First-principles data

SrSi2 in No. 129 was studied in r2SCAN+D3(BJ), where its density of states within about 0.2 eV of the Fermi energy equals 0.504 states/eV per atom.
Ni3NCl2I in Pm was studied in AM05, where its density of states within about 0.2 eV of the Fermi energy equals 0.559 states/eV per atom, its spin polarisation near the Fermi level equals -11.56 % and its largest atomic spin magnetic moment equals 0.763 μB.
MnNi3Ga2 in No. 164 was studied in HSE12, where its density of states within about 0.2 eV of the Fermi energy equals 0.110 states/eV per atom, its spin polarisation near the Fermi level equals 43.46 % and its largest atomic spin magnetic moment equals 4.226 μB.
Within r2SCAN+SOC, ScIn2Te2S2 in No. 8 is found to have a density of states within about 0.2 eV of the Fermi energy of 0.350 states/eV per atom.
Within OFR2, BaAgC2 in No. 123 is found to have a density of states within about 0.2 eV of the Fermi energy of 0.940 states/eV per atom.
Within SCAN, Hf3ZrC2N2 in No. 99 is found to have a density of states within about 0.2 eV of the Fermi energy of 0.183 states/eV per atom.
Zr2InC in No. 160 was studied in r2SCAN+SOC, where its density of states within about 0.2 eV of the Fermi energy equals 0.255 states/eV per atom and its average Fermi velocity equals 5.903 10⁵ m/s.
HfTaNb2Ge2 in No. 107 was studied in r2SCAN+SOC, where its density of states within about 0.2 eV of the Fermi energy equals 0.341 states/eV per atom.
Within HISS, Ti4IrRh in P4/mmm is found to have a density of states within about 0.2 eV of the Fermi energy of 0.305 states/eV per atom.
PtAuCuZn in No. 47 was studied in DFT-HSE06, where its density of states within about 0.2 eV of the Fermi energy equals 0.157 states/eV per atom and its average Fermi velocity equals 8.882 10⁵ m/s.
Within WC, BaMgRh2N2 in P4/mmm (on the lattice of CaMgRh2N2) is found to have a density of states within about 0.2 eV of the Fermi energy of 0.691 states/eV per atom.
LaYGa2Al2 in No. 164 was studied in MS2, where its density of states within about 0.2 eV of the Fermi energy equals 0.629 states/eV per atom.
VTi3C2Si2 in No. 25 was studied in optB86b-vdW, where its density of states within about 0.2 eV of the Fermi energy equals 0.616 states/eV per atom.
Ni2C in No. 140 was studied in DFT (LDA), where its density of states within about 0.2 eV of the Fermi energy equals 0.413 states/eV per atom.
TiSn2Te6 in No. 162 was studied in HSE06+D3(BJ) (remark: doubtful), where its density of states within about 0.2 eV of the Fermi energy equals 0.594 states/eV per atom.
Within r2SCAN+rVV10, ScMnAsO in No. 129 is found to have a density of states within about 0.2 eV of the Fermi energy of 0.502 states/eV per atom, a spin polarisation near the Fermi level of 25.19 % and a largest atomic spin magnetic moment of 3.362 μB.
Within HISS, Ba2Rh2Zn in No. 166 (-2.4% biaxial strain in the (0001) plane) is found to have a density of states within about 0.2 eV of the Fermi energy of 0.423 states/eV per atom, an energy relative to the unstrained structure of 3.559 meV atom⁻¹ and an average in-plane stress (tensile positive) of -0.462 GPa.
Within HISS, RuB2 in Pmmn (+0.5% biaxial strain in the (100) plane) is found to have a density of states within about 0.2 eV of the Fermi energy of 0.103 states/eV per atom, an energy relative to the unstrained structure of 0.972 meV atom⁻¹ and an average in-plane stress (tensile positive) of 3.586 GPa.
HfTi3C2As2 in No. 156 was studied in DFT-PBEsol, where its density of states within about 0.2 eV of the Fermi energy equals 0.601 states/eV per atom, its polycrystalline shear modulus in the Voigt-Reuss-Hill approximation equals 83.86 GPa, its isotropic Young's modulus in the Voigt–Reuss–Hill (VRH) scheme equals 217.8 GPa, its elastic stiffness constant C11 equals 240.8 GPa, its elastic stiffness constant C12 equals 151.7 GPa and its elastic stiffness constant C13 equals 132.2 GPa.
Nb3Se2Te4 in No. 156 was studied in r2SCAN+rVV10, where its density of states within about 0.2 eV of the Fermi energy equals 0.997 states/eV per atom.
Within DFT-PBEsol, ScZrRu2 in No. 225 is found to have a density of states within about 0.2 eV of the Fermi energy of 0.413 states/eV per atom, an average Fermi velocity of 6.781 10⁵ m/s, a polycrystalline shear modulus in the Voigt-Reuss-Hill approximation of 82.67 GPa, an isotropic Young's modulus in the Voigt–Reuss–Hill (VRH) scheme of 215.5 GPa, an elastic stiffness constant C11 of 334.8 GPa and an elastic stiffness constant C12 of 106.7 GPa.
Pb4SiGe3 in No. 160 (on the lattice of Sn4SiGe3) was studied in DFT-PBEsol, where its density of states within about 0.2 eV of the Fermi energy equals 0.279 states/eV per atom.
Within AM05, TiRh2Al3 in No. 123 (+1.5% biaxial strain in the (001) plane, other dimensions held) is found to have a density of states within about 0.2 eV of the Fermi energy of 0.421 states/eV per atom, an energy relative to the unstrained structure of 7.141 meV atom⁻¹ and an average in-plane stress (tensile positive) of 5.428 GPa.
Within AM05, LaCo2Sn2B in P4/mmm (on the lattice of LaCo2Ga2B) is found to have a density of states within about 0.2 eV of the Fermi energy of 0.790 states/eV per atom, a spin polarisation near the Fermi level of -49.42 % and a largest atomic spin magnetic moment of 0.467 μB.
V4AgAlC2 in No. 187 was studied in DFT-PBEsol, where its density of states within about 0.2 eV of the Fermi energy equals 0.530 states/eV per atom, its polycrystalline shear modulus in the Voigt-Reuss-Hill approximation equals 106.3 GPa, its isotropic Young's modulus in the Voigt–Reuss–Hill (VRH) scheme equals 266.7 GPa, its elastic stiffness constant C11 equals 356.5 GPa, its elastic stiffness constant C12 equals 92.02 GPa and its elastic stiffness constant C13 equals 104.5 GPa.
B3AlP3As in Amm2 (at 3 GPa) was studied in WC, where its density of states within about 0.2 eV of the Fermi energy equals 0.070 states/eV per atom.
Within DFT-r2SCAN, In4BiSb3 in No. 107 (at 1 GPa) is found to have a density of states within about 0.2 eV of the Fermi energy of 0.285 states/eV per atom.
Ge5Si2C in Cmm2 was studied in SCAN+rVV10, where its density of states within about 0.2 eV of the Fermi energy equals 0.059 states/eV per atom.
Zr3BN in No. 155 was studied in HSE12, where its density of states within about 0.2 eV of the Fermi energy equals 0.430 states/eV per atom.
Fe7Co in R-3m was studied in DFT (LDA), where its density of states within about 0.2 eV of the Fermi energy equals 0.934 states/eV per atom, its spin polarisation near the Fermi level equals 31.49 % and its largest atomic spin magnetic moment equals 2.453 μB.
VMnIrNi in No. 47 (-2% uniaxial strain along [100]) was studied in DFT-r2SCAN (remark: doubtful), where its density of states within about 0.2 eV of the Fermi energy equals 0.783 states/eV per atom, its average Fermi velocity equals 3.253 10⁵ m/s, its spin polarisation near the Fermi level equals -38.85 %, its largest atomic spin magnetic moment equals 3.394 μB, its energy relative to the unstrained structure equals 2.457 meV atom⁻¹ and its uniaxial stress σ (positive in tension) equals -3.018 GPa.
WPd4 in No. 139 was studied in LAK (remark: doubtful), where its density of states within about 0.2 eV of the Fermi energy equals 0.843 states/eV per atom.